Calculations on Ga12 Gd4 Pd1 [Im-3m, #229] with DFT (r2SCAN) yield an average net Bader charge per Gd atom of 1.39 e, an average net Bader charge per Pd atom of -0.83 e and an average net Bader charge per Ga atom of -0.39 e.
Calculations on H-type lanthanum pyrosilicate with DFT (r2SCAN) yield a stiffness matrix element C44 of 32.7 GPa, a stiffness matrix element C55 of 45.2 GPa, a stiffness matrix element C66 of 41.5 GPa, a stiffness matrix element C14 of -1.0 GPa, a stiffness matrix element C15 of 16.3 GPa and a stiffness matrix element C16 of -7.6 GPa.